{"formula": "In4ICl3", "sg": "Cmmm", "xc": "r2SCAN with spin–orbit coupling", "VB spin splitting [meV]": 0.00, "k-linear spin-splitting coefficient of the valence band [eV Å]": 0.00, "CB spin splitting [meV]": 0.00, "SOC-induced spin-splitting parameter α (conduction band) [eV Å]": 0.00}
{"formula": "C12H17ClN2OS", "sg": "P-1, no. 2", "xc": "r2SCAN+rVV10", "hull distance [meV per atom]": 142, "cohesive energy E_c [eV per atom]": 4.59, "crystallographic density D_x [g/cm3]": 1.44}
{"formula": "Ta2Mn5AlB2", "sg": "P4/mbm", "xc": "r2SCAN", "C11 [GPa]": 387, "C12 [GPa]": 129, "C13 [GPa]": 125, "C33 [GPa]": 229, "C44 [GPa]": 163, "C66 [GPa]": 129}
{"formula": "RbPd2S3", "sg": "R-3m", "xc": "r2SCAN", "first-neighbor distance r(Pd–S) [Å]": 2.35, "first-neighbor distance r(Rb–S) [Å]": 3.43}
{"formula": "Fe3O2(PO4)2", "sg": "P2_1/c, no. 14", "xc": "r2SCAN+U", "spacing between the uppermost valence band and the next one of like spin [eV]": 0.02}
{"formula": "ordered TiTa0.5Nb0.5", "sg": "F-43m, no. 216", "xc": "r2SCAN", "B_0 [GPa]": 143}
{"formula": "Ca14Zn4Al12O35", "sg": "F23, no. 196", "xc": "HSE06", "calculated energy band gap [eV]": 0.40}
{"formula": "AgBi3O6", "sg": "P2/m, no. 10", "xc": "r2SCAN", "electric field gradient (EFG) V_zz at silver nuclei [×10²¹ V/m²]": 3.94, "asymmetry parameter η of the Ag EFG tensor": 0.69}
{"formula": "SiBCNH3Cl5", "sg": "P2_1/m, no. 11", "xc": "r2SCAN+rVV10", "hole effective mass m_h* at 4° from [100] [m_e]": 1.8, "m*_h,b [m_e]": 5.3, "hole effective mass at 4° from the normal to the ab plane [m_e]": 28}
{"formula": "Nb3W(PO4)6", "sg": "R3, no. 146", "xc": "r2SCAN+U", "calculated energy band gap [eV]": 0.93}
{"formula": "CaAg2SiTe4", "sg": "I222, no. 23", "xc": "r2SCAN+rVV10", "DOS at the Fermi level (SOC included) [per eV per atom]": 0.03}
{"formula": "NdP3O9", "sg": "C222_1, no. 20", "xc": "r2SCAN", "Pugh's ductility index (B/G)": 2.31, "longitudinal wave speed c_L [km s⁻¹]": 5.75, "speed of sound (transverse waves) [km s⁻¹]": 3.02, "mean sound velocity v_m [km s⁻¹]": 3.37, "Debye temperature θ_D [K]": 422, "minimum lattice thermal conductivity κ_min [W/(m K)]": 1.2}
{"formula": "LaY2Te4", "sg": "Cmcm", "xc": "r2SCAN+rVV10", "volume per atom [Å^3/atom]": 33.1}
{"formula": "Zr2PbC MAX phase", "xc": "r2SCAN", "real part of the dielectric function at 633 nm": 5.3, "ε″(633 nm)": 17}
{"formula": "Sr2LaGe6", "sg": "P6/mmm, no. 191", "xc": "r2SCAN", "CIELAB lightness L*": 79, "CIELAB a*": -1, "color parameter b*": 4, "CIELAB chroma C*": 4}
{"formula": "Li4MoBr6F", "sg": "F-43m, no. 216", "xc": "HSE06", "calculated energy band gap [eV]": 3.19}